First-principles data

The band of the umbrella of GeH3 bonded to Ge (one mode per cell) at the reacting site before the step GeH3* → GeH* + H2(g) (at two bonded surface atoms (Ge-GeH3 and Ge-H)) on otherwise H-covered Si(110) (1.3 nm² cell) was studied in rev-vdW-DF2 (remark: not checked against measurements), where its infrared intensity (per cell, field normal to the surface) equals 91 km/mol.